DFT results

BaSeSO6 [R3] was studied in LDA, where its CBM effective mass equals 1.85 m0.
cesium gold arsenide (Cs2AuAs) [Cmcm] was studied in PBEsol, where its CBM effective mass equals 0.38 m0.
ScAlTa2O8 [Cmmm] was studied in r2SCAN (remark: doubtful), where its CBM effective mass equals 1.09 m0.
bismuth scandium fluoride (BiScF6) [R-3] was studied in PBEsol (remark: doubtful), where its CBM effective mass equals 1.02 m0.
BaLuF5 [P4/mmm] was studied in r2SCAN, where its CBM effective mass equals 0.66 m0.
silver gallium aluminum oxide (Ag2GaAlO4) [Pmma] was studied in SG4, where its CBM effective mass equals 0.40 m0.
KRbSrCd2S4 [Cm] was studied in r2SCAN, where its CBM effective mass equals 0.30 m0.
mercury vanadium oxide (Hg2V2O7) [C2/m] was studied in r2SCAN, where its CBM effective mass equals 1.15 m0.
potassium lithium magnesium sulfide (KLiMgS2) [I-4m2] was studied in LDA, where its CBM effective mass equals 0.29 m0.
Within PBEsol, magnesium mercury oxide (MgHgO2) [R-3m] is found to have a CBM effective mass of 0.41 m0.
Ge4S2SeTe [P4mm] was studied in r2SCAN, where its CBM effective mass equals 0.22 m0.
Fr2Na2TeSe [Imma] was studied in PBEsol, where its CBM effective mass equals 0.18 m0.
Within PBEsol, K4Pt2SeS3 [C2] is found to have a CBM effective mass of 0.61 m0.
aluminum scandium oxide (Al3ScO6) [R-3] was studied in PBEsol, where its CBM effective mass equals 0.41 m0.
Within HSE06, CdZn3S2Se2 [R3m] is found to have a CBM effective mass of 0.16 m0.
Within HISS, Cd3Hg2SSe4 [R3m] is found to have a CBM effective mass of 0.09 m0.